Simulation summary

In3Lu in #221 by GGA-PBE -> net spin moment 0.0 μ_B/atom